DFT results

Task: estimate the r²SCAN result for an In atom (bonded to 5 O; 2.90 Å from the defect) at interstitial H (charge -1; as a hydroxyl; nearest metals Zn at 2.5 Å, In at 2.6 Å, In at 2.6 Å, Zn at 2.7 Å and In at 2.9 Å) in non-crystalline In-Zn oxide of metal composition In:Zn = 2:1 (remark: not checked against measurements; a learned potential made the glass; it may ionize in a larger cell; metals trap two of the electrons, and in HSE06 such forms are almost never as stable as charge +1; includes a lasting rearrangement of the glass; without the cell's charged background, about 0.2 eV higher per unit of positive charge; with the core hole its sign may differ).
Answer: initial-state In 1s core-level shift (CLS) from the mean In binding energy in the defect-free film 0.23 eV and initial-state In 1s core-level binding energy shift relative to the same atom in the defect-free structure 0.21 eV

Task: estimate the r²SCAN result for an In atom (with a share of the trapped electrons; neighbours O at 2.10, 2.16, 2.18 and 2.20 Å; nearest metal Zn at 3.10 Å; 1.94 Å from the defect) at an O vacancy (charge 0; the missing O was bonded to 3 In and 1 Zn; nearest metals Zn at 1.9 Å, In at 1.9 Å, In at 2.1 Å, In at 2.3 Å and Ga at 3.3 Å) in amorphous indium gallium zinc oxide with an atomic ratio of In:Ga:Zn = 2:1:3 (remark: not checked against measurements; a learned potential made the glass; with the core hole its sign may differ).
Answer: initial-state In 1s core-level shift (CLS) from the mean In binding energy in the defect-free film 0.24 eV and initial-state In 1s core-level binding energy shift relative to the same atom in the defect-free structure 0.35 eV

Task: estimate the r²SCAN result for an In atom (bonded to 6 O; 3.95 Å from the defect) at an O vacancy (charge 0; the missing O was bonded to 4 In; nearest metals In at 1.7 Å, In at 2.3 Å, In at 2.6 Å, In at 2.7 Å and Ga at 2.9 Å) in non-crystalline In-Ga oxide of metal composition In:Ga = 3:1 (remark: not checked against measurements; a learned potential made the glass; it may ionize in a larger cell; with the core hole its sign may differ).
Answer: initial-state In 1s core-level shift (CLS) from the mean In binding energy in the defect-free film 0.06 eV and initial-state In 1s core-level binding energy shift relative to the same atom in the defect-free structure 0.03 eV

Task: estimate the r²SCAN result for an In atom (bonded to 5 O; 3.98 Å from the defect) at an O vacancy with one H 3.9 Å away (charge -1; as H on metal; the missing O was bonded to 2 In and 1 Zn; the metals nearest to the vacant site are Ga at 1.1 Å, Zn at 1.8 Å, Zn at 2.0 Å, In at 3.3 Å and Zn at 3.4 Å) in amorphous indium gallium zinc oxide with an atomic ratio of In:Ga:Zn = 3:1:1 (remark: not checked against measurements; a learned potential made the glass; it may ionize in a larger cell; metals trap two of the electrons, and in HSE06 such forms are almost never as stable as charge +1; without the cell's charged background, about 0.2 eV higher per unit of positive charge; with the core hole its sign may differ).
Answer: initial-state In 1s core-level shift (CLS) from the mean In binding energy in the defect-free film 0.34 eV and initial-state In 1s core-level binding energy shift relative to the same atom in the defect-free structure 0.02 eV

Q: What does r²SCAN give for an In atom (bonded to 5 O; to 6 O without the defect; 2.64 Å from the defect) at an O vacancy (charge 0; the missing O was bonded to 4 In; nearest metals In at 1.7 Å, In at 2.2 Å, In at 2.3 Å, In at 2.6 Å and In at 3.8 Å) in In2O3 in the amorphous state (remark: not checked against measurements; a learned potential made the glass; it may ionize in a larger cell; includes a lasting rearrangement of the glass; with the core hole its sign may differ)?
A: The initial-state In 1s core-level shift (CLS) from the mean In binding energy in the defect-free film is 0.51 eV and the initial-state In 1s core-level binding energy shift relative to the same atom in the defect-free structure is 0.31 eV.

Q: What does r²SCAN give for an In atom (bonded to 5 O; to 6 O without the defect; 2.55 Å from the defect) at an O vacancy with one H 2.4 Å away (charge -1; as H on metal; the missing O was bonded to 3 In and 1 Ga; the metals nearest to the vacant site are Ga at 1.4 Å, In at 1.9 Å, In at 2.1 Å, In at 2.5 Å and Ga at 3.4 Å) in InGaZnO4 in the amorphous state (remark: not checked against measurements; a learned potential made the glass; it may ionize in a larger cell; metals trap two of the electrons, and in HSE06 such forms are almost never as stable as charge +1; without the cell's charged background, about 0.2 eV higher per unit of positive charge; with the core hole its sign may differ)?
A: The initial-state In 1s core-level shift (CLS) from the mean In binding energy in the defect-free film is 0.48 eV and the initial-state In 1s core-level binding energy shift relative to the same atom in the defect-free structure is 0.07 eV.

Task: estimate the r²SCAN result for an In atom (bonded to 6 O; 3.46 Å from the defect) at an O vacancy holding one H (charge -1; as H on metal; the missing O was bonded to 1 In, 1 Ga and 2 Zn; nearest metals Zn at 1.6 Å, Ga at 1.7 Å, Zn at 2.0 Å, In at 2.6 Å and Zn at 3.2 Å) in amorphous indium gallium zinc oxide with an atomic ratio of In:Ga:Zn = 4:2:3 (remark: not checked against measurements; a learned potential made the glass; it may ionize in a larger cell; metals trap two of the electrons, and in HSE06 such forms are almost never as stable as charge +1; without the cell's charged background, about 0.2 eV higher per unit of positive charge; with the core hole its sign may differ).
Answer: initial-state In 1s core-level shift (CLS) from the mean In binding energy in the defect-free film 0.05 eV and initial-state In 1s core-level binding energy shift relative to the same atom in the defect-free structure 0.12 eV

Task: estimate the r²SCAN result for an In atom (bonded to 6 O; 2.93 Å from the defect) at interstitial H (charge +1; as a hydroxyl; nearest metals Ga at 2.3 Å, In at 2.7 Å, In at 2.7 Å, In at 2.9 Å and In at 2.9 Å) in amorphous In-Ga-Zn oxide (In:Ga:Zn = 3:1:2) (remark: not checked against measurements; a learned potential made the glass; includes a lasting rearrangement of the glass; without the cell's charged background, about 0.2 eV higher per unit of positive charge; with the core hole its sign may differ).
Answer: initial-state In 1s core-level shift (CLS) from the mean In binding energy in the defect-free film 0.04 eV and initial-state In 1s core-level binding energy shift relative to the same atom in the defect-free structure 0.33 eV